Compound & Symmetry & Case & Method & Remark & Principal HFCC A(⁷⁵As), smallest in magnitude [MHz] & ⁷⁵As A-tensor principal value (second largest in magnitude) [MHz] & Largest-magnitude principal value of the ⁷⁵As hyperfine tensor [MHz] \\
\hline
zinc-blende GaAs & F-43m & B on Ga's site next to a vacancy of Ga, charge -1, spin 1, about Cs symmetry, nucleus: As with 1 B at 2.16 Å and 3 Ga at 2.49 Å, 3.56 Å from the atom with the most spin & DFT-HSE06 & the isotropic part lacks core polarization; in a test radical the isotropic part was over 25% off the all-electron value & 11.5 & 12.5 & 29.8 \\